DFT results

crystal, theory, remark, result
"largely disordered Lu3Pt on a-HfSiO4, with 4.5 interfacial O atoms per nm²", DFT-r2SCAN, a learned potential made the glass, work function Φ of the detached electrode 3.149 eV
CrPb on a-Al2O3, DFT-r2SCAN, a learned potential made the glass, work function Φ of the detached electrode 4.004 eV; rigid work of separation 0.310 J/m^2
Zr3Ga on amorphous ZrO2, DFT-r2SCAN, a learned potential made the glass, work function Φ of the detached electrode 3.457 eV; rigid work of separation 3.851 J/m^2
NiSi on amorphous HfSiO4, DFT-r2SCAN, a learned potential made the glass, work function Φ of the detached electrode 4.695 eV; rigid work of separation 0.606 J/m^2
"crystalline Nb3ZrC4 on a-Al2O3, with 2 interfacial O atoms per nm²", DFT-r2SCAN, a learned potential made the glass, work function Φ of the detached electrode 5.417 eV; rigid work of separation 2.992 J/m^2
Ir3Zn on amorphous Al2O3, DFT-r2SCAN, a learned potential made the glass, work function Φ of the detached electrode 4.445 eV; rigid work of separation 1.382 J/m^2
crystalline Ir3Ni on a-Al2O3, DFT-r2SCAN, a learned potential made the glass, work function Φ of the detached electrode 5.451 eV; rigid work of separation 1.173 J/m^2
crystalline Os3Ru on amorphous ZrO2 with 4.5 O/nm² between them, DFT-r2SCAN, a learned potential made the glass, work function Φ of the detached electrode 6.041 eV; rigid work of separation 2.173 J/m^2